compound & space group & system & functional & remark & result \\
\hline
Ni atom dissolved interstitially in amorphous Y2O3 & - & averaged over cells with only the lowest-energy site of each counted & HSE06 on r2SCAN geometries & not checked against measurements; a learned potential made the glass; charge or spin leaves the guest in some cells; an electronic state is unsure & trap level E_t − E_v (-/0) 4.53 eV \\
monoclinic hafnium dioxide & - & Ba-Sr pair (Ba_{Hf}–Sr_{Hf}), energetically preferred configuration in each charge state & DD-r2SCAN & the pair may not be bound; its two charges lie on unlike sites or axes; not checked against measurements & trap level E_t − E_v (4-/2-) 2.55 eV; pressure derivative of the (-2/-4) level position above the valence-band maximum -29 meV/GPa; pressure coefficient of E_C − ε(-2/-4) 37 meV/GPa \\
interstitial Si inside the layer in free-standing monolayer WSi2N4 & - & - & dielectric-dependent range-separated hybrid r2SCAN & such values missed their lab check & trap level E_t − E_v (+/2+) -0.09 eV; trap depth E_c − E_t (+/2+) 3.35 eV; (+2/+1) charge transition level relative to the vacuum level -5.89 eV \\
ordered Hf0.5Zr0.5O2 & #7 & Ta-Y pair (Ta_{Hf}–Y_{Hf}), chemically ordered alloy, most stable configuration at every charge state & DD-r2SCAN & its two charges lie on unlike sites or axes; not checked against measurements & trap level E_t − E_v (-/0) 5.21 eV; pressure derivative of the (0/-1) level position above the valence-band maximum 13 meV/GPa; pressure coefficient of E_C − ε(0/-1) 0 meV/GPa \\
Co atom dissolved interstitially in amorphous Zn2SiO4 & - & averaged over cells with only the lowest-energy site of each counted & PBEsol on r2SCAN geometries & not checked against measurements; a learned potential made the glass; charge or spin leaves the guest in some cells & trap level E_t − E_v (0/2+) 1.81 eV \\
zinc-blende cadmium(II) sulfide & - & K-on-Cd substitution & HSE06 & not checked against measurements & trap level E_t − E_v (-/+) 0.49 eV; trap depth E_c − E_t (-/+) 1.62 eV \\
β-gallia & #12 & S-vacancy pair (S_{O}–V_{O}), energetically preferred configuration in each charge state & DD-r2SCAN & its two charges lie on unlike sites or axes; not checked against measurements & trap level E_t − E_v (0/2+) 3.69 eV; pressure derivative of the (+2/0) level position above the valence-band maximum -27 meV/GPa; pressure coefficient of E_C − ε(+2/0) 71 meV/GPa \\
diamond cubic elemental silicon & #227 & Au-Sn pair (Au_{Si}–Sn_{Si}), energetically preferred configuration in each charge state & DD-r2SCAN & the spin is unsure & trap level E_t − E_v (0/+) 0.31 eV; pressure derivative of the (+1/0) level position above the valence-band maximum 1 meV/GPa; pressure coefficient of E_C − ε(+1/0) -18 meV/GPa \\
cubic dysprosium(III) oxide & - & Pt-on-Dy substitution, Wyckoff 24d, CN = 6 (O), d_avg = 2.28 Å & DD-RSH-CAM & spin-orbit coupling matters here, and is left out; less sure for a partly filled d or f shell; the host's gap may be too wide & trap level E_t − E_v (+/2+) 1.68 eV; trap depth E_c − E_t (+/2+) 5.04 eV; trap level E_t − E_v (3-/-) 4.89 eV; trap depth E_c − E_t (3-/-) 1.84 eV \\
beta-trisilicon tetranitride & #176 & C-C pair (C_{N}–C_{Si}), energetically preferred configuration in each charge state & DD-r2SCAN & its two charges lie on unlike sites or axes; not checked against measurements & trap level E_t − E_v (-/0) 2.91 eV; pressure derivative of the (0/-1) level position above the valence-band maximum 36 meV/GPa; pressure coefficient of E_C − ε(0/-1) -22 meV/GPa \\
rhombohedral barium titanium oxide & #160 & interstitial Li & HSE06 & a lower state may be missing; not converged with the cell's size; the host's gap is unsure; this method missed its lab check & trap level E_t − E_v (0/+) 3.68 eV; trap depth E_c − E_t (0/+) 0.48 eV \\
4H-SiC & P63mc & Mg on Si's site next to a vacancy of Si, on the quasi-cubic site of Si and the quasi-cubic site of Si, net spin 1 μB at charge -1 and 2 μB at charge -2, in a metastable form at charge -2 & r2SCAN & the same atoms are lower as another defect; may be a broken-symmetry spin state; the spin is unsure; the pair isn't bound at some charges; this method missed its lab check & trap level E_t − E_v (2-/-) 1.09 eV; trap depth E_c − E_t (2-/-) 1.51 eV \\
ordered Ga0.5Al0.5Sb & #115 & Ir-on-Al substitution, alloy with ordered site occupancies & G0W0 from r2SCAN + r2SCAN+rVV10 relaxation energies & spin-orbit coupling matters here, and is left out; less sure for a partly filled d or f shell; a lower state may be missing; not converged with the cell's size; not checked against measurements & trap level E_t − E_v (0/+) 0.48 eV; trap level E_t − E_v (-/0) 0.83 eV \\
cubic scandium(III) oxide & - & Re-on-Sc substitution, 8a site, CN = 6 (O), d_avg = 2.12 Å & r2SCAN with HSE06 band edges & spin-orbit coupling matters here, and is left out; less sure for a partly filled d or f shell; an unsure finite-size correction; the host's gap may be too narrow & trap level E_t − E_v (3+/4+) 1.13 eV; trap depth E_c − E_t (3+/4+) 4.56 eV \\
ordered Mg0.125Zn0.875Se & #216 & Sr-on-Zn substitution, ordered-alloy cell, site 4b, Se coordination number 4, mean interatomic distance to these Se atoms 2.47 Å & DD-RSH-CAM & a charge may not be stable & trap level E_t − E_v (0/2+) 0.18 eV; trap depth E_c − E_t (0/2+) 3.02 eV \\
MgZnO2 & Pmc21 & P on O's site, an ordered alloy, on the 2a site with 2 Mg + 2 Zn neighbours at a mean 1.98 Å & r2SCAN with HSE06 band edges & the host's gap may be too narrow; this method missed its lab check & trap level E_t − E_v (0/+) 1.91 eV; trap depth E_c − E_t (0/+) 1.96 eV; trap level E_t − E_v (-/0) 2.83 eV; trap depth E_c − E_t (-/0) 1.04 eV \\
A-lanthanum(III) oxide & - & Ge-on-La substitution, net spin moment: 0 μB for charge -1, 1 μB for charge -2 & DD-r2SCAN & one charge is never the lowest (negative U) & trap level E_t − E_v (2-/-) 5.29 eV; trap depth E_c − E_t (2-/-) 0.74 eV \\
t-tellurium & - & substitutional Bi & r2SCAN+rVV10 with HSE06 band edges + a hydrogenic model with r2SCAN's band mass & an unsure finite-size correction; spin-orbit coupling matters here, and is left out; this method missed its lab check & trap level E_t − E_v (-/0) 0.00 eV; trap depth E_c − E_t (-/0) 0.61 eV \\
alpha-Al2O3 & R-3c & La on Al's site, in its lowest form at each charge & HSE06 & not checked against measurements & trap level E_t − E_v (+/2+) 0.36 eV; pressure derivative of the (+2/+1) level position above the valence-band maximum -10 meV/GPa; pressure coefficient of E_C − ε(+2/+1) 61 meV/GPa \\
HfSiO4 & I41/amd & interstitial Ar & G0W0 from r2SCAN + r2SCAN relaxation energies & the carriers may be the host's own; a lower state may be missing; the guest may have taken a host atom's site; the host's gap may be too narrow; the carriers probably lie mostly on the host's atoms; not converged with the cell's size; not checked against measurements & trap level E_t − E_v (0/2+) 1.92 eV \\
2H-aluminium nitride & - & P-on-N substitution, spin magnetic moments of 0 and 1 μB in charge states +2 and +1, respectively, metastable in charge state +2 & HISS & this method missed its lab check & trap level E_t − E_v (+/2+) 0.95 eV; trap depth E_c − E_t (+/2+) 5.67 eV \\
interstitial Mo in a bond-switching model of normal-density amorphous SiO2 & - & averaged over cells with only the lowest-energy site of each counted & PBEsol on r2SCAN geometries & not checked against measurements; the glass is a bond-switching model & trap level E_t − E_v (2+/3+) 0.00 eV; trap level E_t − E_v (+/2+) 2.36 eV; trap level E_t − E_v (0/+) 2.92 eV \\
substitutional F at the S site in a freestanding 2H-WS2 monolayer under a tensile biaxial strain of 4% & - & - & r2SCAN+rVV10 & such values missed their lab check & trap level E_t − E_v (0/+) 0.32 eV; trap depth E_c − E_t (0/+) 0.69 eV; (+1/0) charge transition level relative to the vacuum level -5.37 eV \\
ordered Mg0.5Zn0.5Se & #115 & P-on-Mg substitution, alloy with ordered site occupancies & DD-RSH-CAM & a charge may not be stable & trap level E_t − E_v (2+/3+) 0.99 eV; trap depth E_c − E_t (2+/3+) 2.76 eV; trap level E_t − E_v (+/2+) 1.18 eV; trap depth E_c − E_t (+/2+) 2.58 eV \\
rutile titanium(IV) oxide & #136 & Mn-on-Ti substitution, net spin moment: 4 μB for charge +1, 3 μB for charge 0 & DD-r2SCAN & the same atoms are lower as another defect; depends on the cell's size; the host itself traps this carrier about as well & trap level E_t − E_v (0/+) 0.36 eV; trap depth E_c − E_t (0/+) 3.11 eV \\
luzonite Ga0.75Al0.25As & - & Sb-on-Ga substitution, alloy with ordered site occupancies & G0W0 from r2SCAN + r2SCAN relaxation energies & not converged with the cell's size; not checked against measurements & trap level E_t − E_v (+/2+) 0.85 eV; trap level E_t − E_v (0/+) 1.25 eV \\
B-niobia & - & Ag-on-Nb substitution & HSE06 & less sure for a partly filled d or f shell; an unsure finite-size correction; the host's gap is unsure & trap level E_t − E_v (5+/6+) 0.92 eV; trap depth E_c − E_t (5+/6+) 3.16 eV \\
zinc-blende GaAs & F-43m & interstitial N, in its lowest form at each charge & HSE06 & - & trap level E_t − E_v (-/0) 0.92 eV; pressure derivative of the (0/-1) level position above the valence-band maximum -3 meV/GPa; pressure coefficient of E_C − ε(0/-1) 121 meV/GPa \\
ordered In0.25Al0.75P & #215 & Pb-on-Al substitution, alloy with ordered site occupancies & HSE06 & spin-orbit coupling matters here, and is left out; the host's gap may be too narrow; this method missed its lab check & trap level E_t − E_v (0/+) 1.70 eV; trap depth E_c − E_t (0/+) 0.70 eV; trap level E_t − E_v (-/0) 2.12 eV; trap depth E_c − E_t (-/0) 0.29 eV \\
tetragonal strontium titanium oxide & #140 & Cr-on-Ti substitution, net spin moment: 0 μB for charge +2, 1 μB for charge +1 & HISS & the same atoms are lower as another defect; depends on the cell's size; the host itself traps this carrier about as well; may include a distortion of the host itself; this method missed its lab check & trap level E_t − E_v (+/2+) 0.50 eV; trap depth E_c − E_t (+/2+) 3.56 eV \\
monoclinic As2Se3 & P21/c & Ag on As's site, on the 4e site with 3 Se neighbours at a mean 2.42 Å & DD-RSH-CAM & less sure for a partly filled d or f shell & trap level E_t − E_v (0/2+) 0.63 eV; trap depth E_c − E_t (0/2+) 1.53 eV; trap level E_t − E_v (2-/0) 1.35 eV; trap depth E_c − E_t (2-/0) 0.81 eV \\
cubic boron nitride & - & Ti-on-B substitution, net spin moment: 1 μB for charge 0, 2 μB for charge -1 & r2SCAN & this method missed its lab check & trap level E_t − E_v (-/0) 4.83 eV; trap depth E_c − E_t (-/0) 0.17 eV \\